Computed values

formula & case & functional & remark & result \\
\hline
non-crystalline InGaZnO$_4$ & O atom (bonded to 1 In, 1 Ga and 2 Zn; 3.17 Å from the defect) at interstitial H (charge -1; as a hydroxyl; nearest metals Ga at 2.6 Å, Zn at 2.6 Å, Zn at 2.8 Å, In at 2.9 Å and In at 3.1 Å) & DFT (r2SCAN) & not checked against measurements; a learned potential made the glass; metals trap two of the electrons, and in HSE06 such forms are almost never as stable as charge +1; without the cell's charged background, about 0.2 eV higher per unit of positive charge; with the core hole its sign may differ & initial-state O 1s binding-energy shift (relative to its element's mean in the defect-free film) -0.08 eV; initial-state O 1s binding-energy shift (relative to the same atom without the defect) -0.45 eV \\
amorphous In-Ga-Zn-O (In:Ga:Zn = 3:2:1) & O atom (bonded to 2 In, 1 Ga and 1 Zn; to 1 In, 1 Ga and 1 Zn without the defect; 3.67 Å from the defect) at interstitial H (charge -1; as a hydroxyl; nearest metals Ga at 2.4 Å, In at 2.8 Å, In at 2.9 Å, In at 3.1 Å and Ga at 3.1 Å) & DFT (r2SCAN) & not checked against measurements; a learned potential made the glass; metals trap two of the electrons, and in HSE06 such forms are almost never as stable as charge +1; includes a lasting rearrangement of the glass; without the cell's charged background, about 0.2 eV higher per unit of positive charge; with the core hole its sign may differ & initial-state O 1s binding-energy shift (relative to its element's mean in the defect-free film) -0.39 eV; initial-state O 1s binding-energy shift (relative to the same atom without the defect) -0.23 eV \\
amorphous In-Ga-Zn oxide (In:Ga:Zn = 4:2:3) & O atom (bonded to 2 In and 2 Zn; 3.37 Å from the defect) at an O vacancy (charge +2; the missing O was bonded to 1 Ga and 2 Zn; nearest metals Zn at 2.0 Å, Ga at 2.1 Å, Zn at 2.3 Å, In at 3.5 Å and Ga at 3.6 Å) & DFT (r2SCAN) & not checked against measurements; a learned potential made the glass; without the cell's charged background, about 0.2 eV higher per unit of positive charge; with the core hole its sign may differ & initial-state O 1s binding-energy shift (relative to its element's mean in the defect-free film) 0.20 eV; initial-state O 1s binding-energy shift (relative to the same atom without the defect) 0.13 eV \\
amorphous In-Ga-Zn-O (In:Ga:Zn = 3:1:1) & O atom (bonded to 3 In; 3.05 Å from the defect) at interstitial H (charge -1; as H on metal; nearest metals In at 1.9 Å, In at 2.0 Å, In at 2.7 Å, Zn at 2.9 Å and In at 3.2 Å) & DFT (r2SCAN) & not checked against measurements; a learned potential made the glass; usually not the lowest form at this charge; includes a lasting rearrangement of the glass; without the cell's charged background, about 0.2 eV higher per unit of positive charge; with the core hole its sign may differ & initial-state O 1s binding-energy shift (relative to its element's mean in the defect-free film) -0.39 eV; initial-state O 1s binding-energy shift (relative to the same atom without the defect) 0.00 eV \\
amorphous InGaO_x (In/Ga = 3/1) & O atom (bonded to 3 In and 1 Ga; 3.40 Å from the defect) at an O vacancy (charge +2; the missing O was bonded to 1 In and 2 Ga; nearest metals Ga at 2.1 Å, In at 2.3 Å, Ga at 2.8 Å, In at 3.4 Å and Ga at 3.4 Å) & DFT (r2SCAN) & not checked against measurements; a learned potential made the glass; includes a lasting rearrangement of the glass; without the cell's charged background, about 0.2 eV higher per unit of positive charge; with the core hole its sign may differ & initial-state O 1s binding-energy shift (relative to its element's mean in the defect-free film) 0.39 eV; initial-state O 1s binding-energy shift (relative to the same atom without the defect) 0.15 eV \\
amorphous In-Ga-Zn oxide (In:Ga:Zn = 1:1:4) & O atom (bonded to 2 Ga and 2 Zn; 3.17 Å from the defect) at an O vacancy (charge 0; the missing O was bonded to 1 In, 1 Ga and 2 Zn; nearest metals Ga at 1.6 Å, Zn at 1.7 Å, In at 2.4 Å, Zn at 2.6 Å and Zn at 3.3 Å) & DFT (r2SCAN) & not checked against measurements; a learned potential made the glass; with the core hole its sign may differ & initial-state O 1s binding-energy shift (relative to its element's mean in the defect-free film) 1.17 eV; initial-state O 1s binding-energy shift (relative to the same atom without the defect) -0.13 eV \\
non-crystalline In$_2$O$_3$ & O atom (neighbours In at 2.06 Å (which has 6 O), In at 2.06 Å (6 O), In at 2.10 Å (6 O)), melt-quench model no. 3, without defects & DFT (r2SCAN) & not checked against measurements; a learned potential made the glass & initial-state O 1s binding-energy shift (relative to its element's mean in the defect-free film) -0.60 eV \\
amorphous In-Ga-Zn oxide (In:Ga:Zn = 2:1:3) & O atom (bonded to 1 In, 1 Ga and 1 Zn; 3.99 Å from the defect) at an O vacancy holding two H (charge 0; as two H on metals; the missing O was bonded to 1 In and 2 Zn; nearest metals Zn at 2.2 Å, In at 2.2 Å, Zn at 2.4 Å, In at 2.9 Å and Zn at 3.2 Å) & DFT (r2SCAN) & not checked against measurements; a learned potential made the glass; with the core hole its sign may differ & initial-state O 1s binding-energy shift (relative to its element's mean in the defect-free film) 0.10 eV; initial-state O 1s binding-energy shift (relative to the same atom without the defect) 0.05 eV \\
amorphous In-Ga-Zn-O (In:Ga:Zn = 5:1:6) & O atom (bonded to 1 In and 2 Zn; 2.81 Å from the defect) at an O vacancy holding two H (charge +2; as one H on metal and a hydroxyl; the missing O was bonded to 3 In; nearest metals In at 2.0 Å, In at 2.3 Å, In at 2.6 Å, In at 2.9 Å and In at 3.3 Å) & DFT (r2SCAN) & not checked against measurements; a learned potential made the glass; without the cell's charged background, about 0.2 eV higher per unit of positive charge; with the core hole its sign may differ & initial-state O 1s binding-energy shift (relative to its element's mean in the defect-free film) -0.32 eV; initial-state O 1s binding-energy shift (relative to the same atom without the defect) 0.07 eV \\
amorphous In-Ga-Zn-O (In:Ga:Zn = 1:2:1) & O atom (bonded to 1 Ga and 3 Zn; 3.54 Å from the defect) at an O vacancy holding one H (charge -1; as H on metal; the missing O was bonded to 1 In, 1 Ga and 1 Zn; nearest metals Ga at 1.7 Å, In at 2.1 Å, Zn at 2.5 Å, Ga at 2.9 Å and Ga at 3.1 Å) & DFT (r2SCAN) & not checked against measurements; a learned potential made the glass; it may ionize in a larger cell; metals trap two of the electrons, and in HSE06 such forms are almost never as stable as charge +1; without the cell's charged background, about 0.2 eV higher per unit of positive charge; with the core hole its sign may differ & initial-state O 1s binding-energy shift (relative to its element's mean in the defect-free film) 0.47 eV; initial-state O 1s binding-energy shift (relative to the same atom without the defect) 0.14 eV \\
amorphous In-Ga oxide (In:Ga = 1:2) & O atom (bonded to 3 Ga; 3.08 Å from the defect) at interstitial H (charge +1; as a hydroxyl; nearest metals Ga at 2.5 Å, Ga at 2.6 Å, In at 2.7 Å, Ga at 2.7 Å and In at 2.9 Å) & DFT (r2SCAN) & not checked against measurements; a learned potential made the glass; includes a lasting rearrangement of the glass; without the cell's charged background, about 0.2 eV higher per unit of positive charge; with the core hole its sign may differ & initial-state O 1s binding-energy shift (relative to its element's mean in the defect-free film) 0.44 eV; initial-state O 1s binding-energy shift (relative to the same atom without the defect) 0.46 eV \\
amorphous GaZnO_x (Ga/Zn = 1/1) & O atom (bonded to 3 Ga and 1 Zn; to 3 Ga without the defect; 3.33 Å from the defect) at an O vacancy holding one H (charge -1; as H on metal; the missing O was bonded to 3 Ga; nearest metals Ga at 1.8 Å, Ga at 1.9 Å, Ga at 2.3 Å, Zn at 3.1 Å and Zn at 3.2 Å) & DFT (r2SCAN) & not checked against measurements; a learned potential made the glass; metals trap two of the electrons, and in HSE06 such forms are almost never as stable as charge +1; without the cell's charged background, about 0.2 eV higher per unit of positive charge; with the core hole its sign may differ & initial-state O 1s binding-energy shift (relative to its element's mean in the defect-free film) -0.31 eV; initial-state O 1s binding-energy shift (relative to the same atom without the defect) -0.43 eV \\
amorphous In-Ga-Zn-O (In:Ga:Zn = 1:3:6) & O atom (of a hydroxyl; neighbours Ga at 1.93 Å (which has 5 O), Zn at 1.93 Å (4 O); H at 0.966 Å; 0.97 Å from the defect) at interstitial H (charge -1; as a hydroxyl; nearest metals Zn at 2.4 Å, Ga at 2.4 Å, Zn at 2.6 Å, Ga at 2.9 Å and Zn at 3.2 Å) & DFT (r2SCAN) & not checked against measurements; a learned potential made the glass; it may ionize in a larger cell; metals trap two of the electrons, and in HSE06 such forms are almost never as stable as charge +1; without the cell's charged background, about 0.2 eV higher per unit of positive charge; with the core hole its sign may differ & initial-state O 1s binding-energy shift (relative to its element's mean in the defect-free film) 0.38 eV; initial-state O 1s binding-energy shift (relative to the same atom without the defect) 0.63 eV \\
amorphous In-Zn oxide (In:Zn = 1:2) & O atom (bonded to 3 In and 1 Zn; 3.61 Å from the defect) at interstitial H (charge +1; as a hydroxyl; nearest metals Zn at 2.3 Å, In at 2.6 Å, In at 2.8 Å, In at 2.9 Å and Zn at 3.2 Å) & DFT (r2SCAN) & not checked against measurements; a learned potential made the glass; without the cell's charged background, about 0.2 eV higher per unit of positive charge; with the core hole its sign may differ & initial-state O 1s binding-energy shift (relative to its element's mean in the defect-free film) 0.41 eV; initial-state O 1s binding-energy shift (relative to the same atom without the defect) 0.22 eV \\
amorphous In-Ga-Zn-O (In:Ga:Zn = 1:3:2) & O atom (bonded to 1 In and 2 Ga; 3.28 Å from the defect) at interstitial H (charge -1; as H on metal; nearest metals Ga at 1.6 Å, Ga at 2.4 Å, Zn at 2.4 Å, Ga at 2.8 Å and Zn at 2.9 Å) & DFT (r2SCAN) & not checked against measurements; a learned potential made the glass; usually not the lowest form at this charge; includes a lasting rearrangement of the glass; without the cell's charged background, about 0.2 eV higher per unit of positive charge; with the core hole its sign may differ & initial-state O 1s binding-energy shift (relative to its element's mean in the defect-free film) -0.58 eV; initial-state O 1s binding-energy shift (relative to the same atom without the defect) -0.05 eV \\
amorphous In-Ga-Zn-O (In:Ga:Zn = 3:1:2) & O atom (neighbours Zn at 1.89 Å (which has 5 O), Ga at 2.01 Å (5 O), In at 2.13 Å (5 O), Ga at 2.13 Å (5 O); 3.83 Å from the defect) at an O vacancy holding two H (charge 0; as two H on metals; the missing O was bonded to 2 In and 1 Ga; nearest metals In at 1.8 Å, Ga at 2.1 Å, In at 2.4 Å, Ga at 3.1 Å and Zn at 3.4 Å) & DFT (r2SCAN) & not checked against measurements; a learned potential made the glass; includes a lasting rearrangement of the glass; with the core hole its sign may differ & initial-state O 1s binding-energy shift (relative to its element's mean in the defect-free film) 0.10 eV; initial-state O 1s binding-energy shift (relative to the same atom without the defect) 0.51 eV \\